At the DFT-PBE level, TiSeTe (space group P-6m2) (on the lattice of MoSeTe) shows a mean density of states in a window of roughly ±0.2 eV centred on E_F of 0.658 states/eV per atom.

According to optB88-vdW, TiAl3 (space group I4/mmm) (on the lattice of HfAl3) has a mean density of states in a window of roughly ±0.2 eV centred on E_F of 0.359 states/eV per atom.

According to revPBE, β-NiAl (ε_biax = -1.5% in the (001) plane) has a mean density of states in a window of roughly ±0.2 eV centred on E_F of 0.434 states/eV per atom, an avg. Fermi velocity v_F of 7.089 10⁵ m/s and a mean in-plane stress (negative in compression) of -1.857 GPa.

According to DFT-PBEsol, Co3Au3Sb2 (cobalt gold antimonide) (space group P4mm, no. 99) has a mean density of states in a window of roughly ±0.2 eV centred on E_F of 0.979 states/eV per atom, a spin polarisation of the electronic states near the Fermi level of -48.66 % and a largest atomic spin magnetic moment of 1.525 Bohr magnetons.

According to DFT-PBEsol, Mo2N (space group I41/amd) has a mean density of states in a window of roughly ±0.2 eV centred on E_F of 0.676 states/eV per atom.

According to DFT-PBEsol, the Co-Pd-Ni compound CoPdNi2 (space group C2/m, no. 12) (under uniaxial strain of +1% in the [100] direction) has a mean density of states in a window of roughly ±0.2 eV centred on E_F of 1.187 states/eV per atom, an avg. Fermi velocity v_F of 2.677 10⁵ m/s, a spin polarisation of the electronic states near the Fermi level of -74.27 %, a largest atomic spin magnetic moment of 1.824 Bohr magnetons, a strain energy of 1.034 meV per atom and a uniaxial tensile stress (negative in compression) of 2.954 GPa.

At the DFT-PBEsol level, Ca3Zr3Sn2C2 (calcium zirconium tin carbide) (space group P-4m2, no. 115) (ε_biax = -0.5% in the (100) plane) shows a mean density of states in a window of roughly ±0.2 eV centred on E_F of 0.494 states/eV per atom, a strain energy of 0.751 meV per atom and a mean in-plane stress (negative in compression) of -1.098 GPa.

According to LDA (VWN), MoP (space group P-6m2) has a mean density of states in a window of roughly ±0.2 eV centred on E_F of 0.379 states/eV per atom and an avg. Fermi velocity v_F of 6.373 10⁵ m/s.

According to DFT-PBEsol, Ru3Si (ruthenium silicide) (space group Fm-3m, no. 225) has a mean density of states in a window of roughly ±0.2 eV centred on E_F of 1.337 states/eV per atom, an avg. Fermi velocity v_F of 2.366 10⁵ m/s, a largest atomic spin magnetic moment of 0.951 Bohr magnetons, an unscreened plasma energy averaged over polarisation directions of 4.577 eV and an orientation-averaged ρλ product of 7.254 10⁻¹⁶ Ω m².

At the DFT-PBE level, K4ZnCSe (space group R3m) (-3% biaxial strain in the (0001) plane, other dimensions held) (remark: doubtful) shows a mean density of states in a window of roughly ±0.2 eV centred on E_F of 0.064 states/eV per atom.

At the DFT (LDA) level, CoB (space group Pnma) (+1.6% biaxial strain in the (001) plane, other dimensions held) (remark: doubtful) shows a mean density of states in a window of roughly ±0.2 eV centred on E_F of 0.186 states/eV per atom.

At the r²SCAN+SOC level, ZrMo3N4 (zirconium molybdenum nitride) (space group Cmmm, no. 65) shows a mean density of states in a window of roughly ±0.2 eV centred on E_F of 0.551 states/eV per atom.